Calculated properties

Q: What does r2SCAN molecular dynamics give for the recoil ejection of Si(OH) from the surface of rearranged amorphous SiO2 with OH (kick along the outward normal to the group Si(OH) as a whole, which has 3 Si-O bonds to the surface and whose Si lies 1.69 Å below the highest atom, 1.45 nm² cell at 0 K, one trajectory after a recoil of 25.65 eV) (remark: a learned potential made the glass)?
A: The E_kin,⊥(Si(OH)) at t = 5.13 fs is 22.66 eV, the E_kin,⊥(Si(OH)) at t = 10.38 fs is 17.26 eV, the E_kin,⊥(Si(OH)) at t = 17.06 fs is 12.28 eV, the E_kin,⊥(Si(OH)) at t = 24.55 fs is 9.01 eV, the E_kin,⊥(Si(OH)) at t = 33.16 fs is 6.53 eV and the E_kin,⊥(Si(OH)) at t = 43.54 fs is 5.13 eV.

Q: What does ωB97M-V//ωB97X-D3(BJ) give for the reactant complex of the gas-phase abstraction Ni(Me-amd)2 + CH3 → Ni(CH3NC(CH3)NCH2)(Me-amd) + CH4 (doublet; Me-amd: N,N'-dimethylacetamidinate) (remark: not checked against measurements)?
A: The ΔH_298 with respect to the isolated reactants is -28.5 kJ/mol.

Task: estimate the r2SCAN ΔSCF on r2SCAN+rVV10 geometries result for an Al atom (in AlCl2; bonded to 2 Cl, and to 2 N of the surface) of the adsorbed product of the step N-H* + AlCl3 → N-AlCl2* + HCl on TiN(111), with a full layer of NH in the places of the next N (coverage 1.08 per nm²) (remark: not checked against measurements; an idealized termination; the product may have lower forms).
Answer: Al 2p3/2 BE shift from Al with 3 bonded Cl neighbors in AlCl3 vapor (WF of the adsorbate-free surface added) -5.88 eV, Al 2p3/2 binding-energy shift excluding final-state relaxation, with the pre-adsorption surface work function added (reference: Al bonded to 3 Cl in gas-phase AlCl3) -3.51 eV and final-state (FS) term of the Al 2p3/2 CLS (ref. Al bound to 3 Cl in AlCl3 gas, adsorbate-free surface WF added) -2.37 eV

Task: estimate the DFT-r2SCAN result for N on O's site near the interface of amorphous HfO2 on amorphous SiO2 (1.3 Å into the amorphous HfO2 from interface 1, at a site bonded to 3 Hf) (remark: one site in one model; includes a wider rearrangement of the stack; not converged with the cell's size; an unsure charge correction; the same calculation in HSE06 missed its lab check).
Answer: (+5/+2) charge transition level above the VBM of amorphous HfO2 0.84 eV

Task: estimate the DFT-HSE06 result for an N dangling bond (backed by three Ga) with Se in place of the N near the interface of Al2O3 on GaN(0001) (1.2 Å into the GaN from interface 2, the N face, (000-1), of GaN against Al2O3) (remark: one site in one model; not checked against measurements).
Answer: passivation reaction energy (negative if exothermic) exchanging atoms with trigonal Se and N2 molecules (Fermi level at mid-gap of GaN) -1.31 eV

Q: What does RPBE on rescaled r2SCAN geometries give for a freestanding 1.05 nm (10-11) film of Re in P6_3/mmc (10 atomic layers, both faces Re-terminated and cut 0.35 Å above the next layer, 300 K, current along [1-210]) (remark: not checked against measurements)?
A: The ballistic electrical conductance per unit transverse length is 14.9 G₀/nm, the G_ballistic/A is 1.09 ×10¹⁵ S/m², the ballistic G/A as a fraction of the bulk value is 0.990 and the bulk-normalized conductivity (CRTA, same τ as bulk) is 0.775.

Q: What does PBEsol on r2SCAN geometries give for vacancy-mediated migration of iridium in ZrSi2 in Cmcm (on Zr's site, paired with a vacancy of Zr, axes c < a < b, rich limits set by the pure elements or spontaneous vacancies, ignoring other compounds) (remark: the same calculation in r2SCAN missed its lab check; an upper bound; diffusion in real samples may be far faster)?
A: The activation energy for diffusion including vacancy formation in the zirconium-rich limit is 7.29 eV and the activation energy for diffusion including vacancy formation in the silicon-rich limit is 5.01 eV.

Task: estimate the DFT-r2SCAN result for an O atom (neighbours Ga at 1.87 Å (which has 4 O), Ga at 1.88 Å (4 O), Ga at 1.92 Å (4 O); 2.9 Å from the defect) at an O vacancy (charge 0; the missing O was bonded to 1 In and 2 Ga; nearest metals Ga at 1.6 Å, In at 1.7 Å, Ga at 2.8 Å, Ga at 3.2 Å and Ga at 3.6 Å) in amorphous In-Ga-Zn oxide (In:Ga:Zn = 2:3:1) (remark: not checked against measurements; a learned potential made the glass; includes a lasting rearrangement of the glass; with the core hole its sign may differ).
Answer: initial-state oxygen 1s core-electron binding energy minus its mean value in the film without defects 1.10 eV and change in the atom's initial-state O 1s binding energy on introducing the defect 0.56 eV

Q: What does DFT-r2SCAN give for the La(Hf)-S(O) associate in m-HfO2 (in its lowest form at each charge) (remark: not checked against measurements)?
A: The lowest diagonal component of the elastic dipole tensor in its principal axes, for charge state +1 and a Fermi level at the valence band edge (positive if it swells the crystal) is 15.4 eV, the median eigenvalue of Pij for q = +1 and EF = Ev (positive = lattice expansion) is 32.0 eV and the maximum principal elastic dipole, charge +1, EF − E_VBM = 0 (positive for expansion) is 37.1 eV.

Q: What does r2SCAN+rVV10 give for one Se guest atom on a free-standing graphene sheet with a one-ring, six-atom pore whose 6 pore-edge carbons each hold one H (where it lands)?
A: The vertical distance from the central plane of the sheet is 2.09 Å, the atoms-in-molecules (Bader) charge of the selenium atom is -0.05 e, the atomic magnetic moment of Se, integrated over the PAW sphere is 0.00 Bohr magnetons, the smallest separation between the guest selenium and any carbon atom of the host sheet is 2.01 Å, the maximum displacement d_max of any atom in the sheet is 0.49 Å and the total magnetization is 0.00 Bohr magnetons.

Task: estimate the rev-vdW-DF2//r2SCAN+rVV10 result for the reaction O-H* + O-SiH(NMe2)2* → (O)2SiH(NMe2)* + HNMe2 (later ligand exchange; following O-H* + SiH(NMe2)3 → O-SiH(NMe2)2* + HNMe2; the grafted Si is bonded to one O of the surface) on α-phase Al2O3(0001) surface after hydroxylation, with an areal density of bridging OH of 15.3 nm⁻² (1.37 nm² cell) (remark: not checked against measurements).
Answer: reaction energy to separated products at the most favorable site found 0.12 eV

Task: estimate the DFT-HSE06 result for the Si(La)-O(i) associate in hexagonal La2O3 (charge +2, spin 1/2, about Cs symmetry, nucleus: La with 7 O at 2.33 to 2.69 Å, 3.55 Å from the atom with the most spin).
Answer: N↑ − N↓ in the atom's Voronoi cell 0.007 electrons, s contribution to the site's PAW-sphere spin magnetisation 0.001 electrons, Np↑ − Np↓ in the atom's PAW sphere 0.004 electrons and f-orbital spin population in the atom's PAW sphere 0.001 electrons

Q: What does HSE06 on r2SCAN geometries give for a Zn atom (bonded to 4 O; 2.63 Å from the defect) at an O vacancy with one H 4.1 Å away (charge -1; as H on metal; the missing O was bonded to 2 Ga and 1 Zn; the metals nearest to the vacant site are Zn at 1.3 Å, Ga at 1.4 Å, Ga at 2.5 Å, Ga at 3.3 Å and Ga at 3.7 Å) in a-GaZnO (Ga:Zn = 2:1) (remark: such values missed their lab check; a learned potential made the glass; metals trap two of the electrons; includes a lasting rearrangement of the glass)?
A: The nuclear quadrupole coupling constant C_Q of ⁶⁷Zn is 13.5 MHz.

Task: estimate the DFT-r2SCAN result for an O atom (bonded to 2 In and 2 Zn; 3.21 Å from the defect) at an O vacancy (charge 0; the missing O was bonded to 2 In and 1 Zn; nearest metals Zn at 1.2 Å, In at 1.9 Å, In at 2.1 Å, Zn at 3.2 Å and Zn at 3.4 Å) in a-InZnO (In:Zn = 1:3) (remark: not checked against measurements; a learned potential made the glass; with the core hole its sign may differ).
Answer: initial-state oxygen 1s core-electron binding energy minus its mean value in the film without defects 0.04 eV and change in the atom's initial-state O 1s binding energy on introducing the defect 0.04 eV

Q: What does DFT-HSE06 give for Cl(Si) in Si (charge 0, spin 1/2, about C1 symmetry, nucleus: Si with 4 Si at 2.35 to 2.36 Å, 3.65 Å from the atom with the most spin) (remark: may be spin-contaminated)?
A: The N↑ − N↓ in the atom's Voronoi cell is 0.028 electrons, the s contribution to the site's PAW-sphere spin magnetisation is 0.004 electrons, the Np↑ − Np↓ in the atom's PAW sphere is 0.006 electrons and the integrated d spin density inside the atomic PAW sphere is 0.002 electrons.

Q: What does PBEsol on HSE06 geometries give for Pd on Ga's site in wurtzite GaN in P63mc (charge 0, spin 3/2, about C3v symmetry, nucleus: Ga with 4 N at 1.94 to 1.95 Å, 3.21 Å from the atom with the most spin, mean of 3 alike)?
A: The ⁶⁹Ga quadrupole coupling constant is 4.06 MHz and the N↑ − N↓ in the atom's Voronoi cell is 0.008 electrons.

Q: What does DFT-r2SCAN give for an O atom (bonded to 4 In at 2.19 to 2.27 Å) in amorphous In-Zn oxide (In:Zn = 2:1) (defect-free, quenched sample 8) (remark: such values missed their lab check; a learned potential made the glass)?
A: The NQCC C_Q for ¹⁷O is 2.71 MHz and the quadrupolar asymmetry is 0.39.

Q: What does harmonic transition-state theory on r2SCAN+rVV10//rev-vdW-DF2 give for the elementary step CHCHCCH(O)CH2CH2CCH* + O* → CHCHCCH(O)CH2CH2CC* + OH* on Rh(100) (remark: the same calculation in rev-vdW-DF2 missed its lab check on barriers)?
A: The lg(kf/s⁻¹) at 200 °C, site-normalised, unit coverages is 0.0, the lg(kf/s⁻¹) at 300 °C, site-normalised, unit coverages is 2.3, the lg(kf/s⁻¹) at 400 °C, site-normalised, unit coverages is 3.9 and the log10 of the site-normalized backward rate constant in s⁻¹ at unit coverages, 300 °C is 1.4.

Q: What does DFT-r2SCAN give for a Ga atom (bonded to 4 O at 1.84 to 1.88 Å) in amorphous Ga-Zn oxide (Ga:Zn = 5:1) (defect-free, quenched sample 5) (remark: such values missed their lab check; a learned potential made the glass)?
A: The ⁷¹Ga C_Q is -11.2 MHz and the quadrupolar asymmetry is 0.66.

Q: What does r2SCAN with a full core hole give for an O atom (neighbours Zn at 1.94 Å (which has 5 O), In at 2.10 Å (6 O), In at 2.14 Å (6 O), In at 2.28 Å (5 O)) in a-InZnO (In:Zn = 1:2) (defect-free, quenched sample 5, 1 eV broadening, energy scale calibrated to ZnO's measured peak) (remark: such values missed their lab check; a learned potential made the glass)?
A: The O K-edge onset energy (σ = 0.25 Mb) is 531.81 eV, the E_centroid (O K-edge XAS, 528–548 eV) is 538.52 eV, the position of the 1st of 3 absorption peaks at the O K edge is 533.7 eV, the hν at the 2nd of 3 O K-edge absorption maxima is 537.9 eV and the photon energy at the 3rd of 3 O K-edge absorption maxima is 540.4 eV.

Q: What does HSE06 on r2SCAN+rVV10 geometries give for cubic zinc-blende AlN with 16.7% of the cations substituted by Be and 16.7% by Ge (stress-free, one quasi-random Al32Be8Ge8N48 cell) (remark: not checked against measurements)?
A: The valence band top measured from that of the wurtzite phase, using anion alignment is -0.36 eV and the conduction band edge position relative to the wurtzite conduction band edge, aligned at the anions is -0.60 eV.

Q: What does transition-state theory with Eckart tunneling on PW6B95-D3(BJ)//ωB97X-D3(BJ) give for the gas-phase addition reaction of MoO2Cl2 with H2S giving MoO(OH)(SH)Cl2 (remark: not checked against measurements; may be far slower at low pressure)?
A: The log10 of the bimolecular rate constant in cm³/(molecule·s) at 100 °C (high-pressure limit) is -25.1, the log10 of the bimolecular rate constant in cm³/(molecule·s) at 200 °C (high-pressure limit) is -22.8, the log10 of the bimolecular rate constant in cm³/(molecule·s) at 300 °C (high-pressure limit) is -21.2 and the log10 of the bimolecular rate constant in cm³/(molecule·s) at 400 °C (high-pressure limit) is -20.0.

Q: What does DFT-HSE06 give for In on Si's site with added H near the interface of Si4O5N2 on Si(001) (3.4 Å into the Si from interface 1) (remark: one site in one model; shallow levels aren't counted)?
A: The stable charge state throughout the Si band gap is 0.00 e.

Q: What does DFT-r2SCAN give for Sb migration by the interstitial mechanism in NbB2 in P6/mmm (remark: not checked against measurements; the ideal crystal is unstable in this method)?
A: The migration barrier within the (001) plane is 1.98 eV, the upper bound on the migration barrier for three-dimensional diffusion is 4.49 eV, the transition-state solution energy of Sb, highest saddle, vs. elemental bulk Sb is 15.81 eV, the relative energy of the true interstitial configuration, referenced to the most stable configuration with the atom on a host site is 0.35 eV and the activation energy for migration as a true interstitial, with no stop on a host atom's site is 4.35 eV.

Task: estimate the optB88-vdW//rev-vdW-DF2 result for Si2H6* → SiH3SiH2* + H* on Br-precovered, Si-terminated NbSi2(10-12) (6.5 Br/nm²) (1.53 nm² cell) (remark: the same calculation in rev-vdW-DF2 missed its lab check on clean surfaces' barriers; the saddle has no imaginary mode on a rigid slab; the surface itself rearranges; DFT didn't follow the whole path; it binds differently on the clean surface).
Answer: ETS(covered) − ETS(clean), both relative to the gas phase 1.17 eV

Q: What does rev-vdW-DF2 give for a 2-atom rhenium nucleus on the surface of monolayer MoTe2 (unreacted with the surface) (remark: the same calculation in r2SCAN+rVV10 missed its lab check; rests on an intact structure that is metastable against reacting with the surface)?
A: The E(heaped or upright) − E(flat-lying) is -0.50 eV.

Task: estimate the PBE0-D3(BJ)/SMD//B3LYP-D4 result for the aqueous oxidation of the Si-Si bond of Si(OH)3-SiH2CH3 (a cluster model of carbon-doped silicon) by HO2⁻ (3 further explicit waters, etchant at 1 mol/L, multistep oxidation) (remark: this method missed its lab check).
Answer: Gibbs energy of activation at 25 °C taken as the largest increase from the reactants or any preceding minimum 47.3 kJ/mol and log10(k_Eyring/s⁻¹) per bond at 25 °C with 1 mol/L etchant 4.5

Q: What does HISS + transition-state theory with r2SCAN prefactors give for H interstitial in an amorphous In-W mixed oxide (In:W = 14:1 by moles of metal) (156-atom sample no. 5) (remark: a learned potential made the glass; the activation energy is too high, to judge by measurements on In-Ga-Zn oxides)?
A: The log10(D [cm²/s]) (q = +1, T = 100 °C) is -20.6, the log10(D [cm²/s]) (q = +1, T = 200 °C) is -16.4, the log10(D [cm²/s]) (q = +1, T = 300 °C) is -13.7 and the log10(D [cm²/s]) (q = +1, T = 400 °C) is -11.8.

Q: What does optB88-vdW//rev-vdW-DF2 give for the surface dissociation step CH3O* + * → HCHO* + H* on Si/Ti-terminated Ti5Si3(0001) (remark: not checked against measurements; the program warned about an electronic state)?
A: The surface reaction energy ΔE, each adsorbate in its own cell is -0.65 eV.

Q: What does r2SCAN+rVV10 give for single-layer α-In2Se3-structured In2S2Se with atomic planes S/In/Se/In/S from the bottom up (uniform polarization reversal at fixed lattice, at the transition state) (remark: not checked against measurements)?
A: The shortest In-S bond distance (In coordination number 4) is 2.50 Å, the longest In–S bond length (4-fold coordinated In) is 2.54 Å, the In–Se bond distance, In coordination number 4 is 2.51 Å, the shortest In-S bond distance (In coordination number 6) is 2.53 Å, the longest In–S bond length (6-fold coordinated In) is 2.56 Å and the shortest In-Se bond distance (In coordination number 6) is 2.81 Å.

Task: estimate the RPBE result for Mg substituting for Ru at the Σ3 (111)[1-10] symmetric tilt grain boundary in CsCl-type RuAl (one solute atom per 0.62 nm²) (remark: not checked against measurements; the fracture surfaces are metastable).
Answer: solute-induced change in the work of separation per solute atom in the Rice-Wang model, lowest-energy site on either fracture surface (negative = embrittling) -2.35 eV

Q: What does r2SCAN+rVV10 give for one vanadium atom on an unsupported 1T-phase PtS2 monolayer with one sulfur vacancy on the upper side (where it lands from above)?
A: The electrons lost by V according to Bader charge analysis is 1.27 e, the Hirshfeld spin moment of V is 1.38 Bohr magnetons, the total magnetisation is 1 Bohr magnetons and the nearest-neighbor V–Pt distance is 2.37 Å.